Simulation summary

SOGGA run on Ni4Pt4Cu (No. 139) finished: net magnetic moment μ = 0.43 μ_B/atom
PET-OMat-S (machine-learned potential) run on IrFe8 (I4/mmm) finished: polycrystalline shear modulus in the Voigt-Reuss-Hill approximation = 94.31 GPa, modulus of elasticity (Hill average) = 173.6 GPa, c11 = 218.3 GPa, c12 = -89.76 GPa, c13 = 21.89 GPa, c33 = 104.7 GPa
DFT (r2SCAN) run on Ni6SbTe2 (No. 107) finished: electronic density of states near the Fermi level (within about 0.2 eV) = 0.650 states/eV per atom
DFT (r2SCAN) run on Hf2Ta2CN3 (No. 164) finished: cell parameter a = 3.077 angstrom, unit cell dimension c = 10.92 angstrom
RS-DDH run on ZrSe2Br2 (No. 12), Cl_Br, sublattice concentration 1/12 finished: calculated largest gap near EF = 2.372 eV, calculated energy separation between the highest filled and lowest empty states = 2.372 eV
hybrid DFT (HSE06) run on MgCd2S3, slab model of the (10-10) surface, slab thickness ca. 10 Å, Miller indices {211} in the underlying cubic lattice, Mn substitution at the outermost Cd positions finished: maximum site-projected spin moment = 4.400 μB
DFT-PBEsol run on Nb14RuPt (No. 65) finished: electronic density of states near the Fermi level (within about 0.4 eV) = 0.930 states/eV per atom
r2SCAN+rVV10 run on Ru2Ni3Al5 (No. 65), (100) slab, film 4.1 angstroms in thickness finished: electronic density of states near the Fermi level (within about 0.2 eV) = 0.688 states/eV per atom